formula & symmetry & method & average volume per atom [Å³/atom] \\
\hline
HfNiC$_2$ & P4/nmm, no. 129 & HSE06 & 10 \\